First-principles data

1. monoclinic Mo3 S1 Te7 Ti1 [#6], neutral Te vacancy (V_{Te}) (site 7 of 7), 24-atom cell, from the pure elements: BEEF-vdW (remark: doubtful: it includes the strain energy of another functional's geometry) formation enthalpy 2.49 eV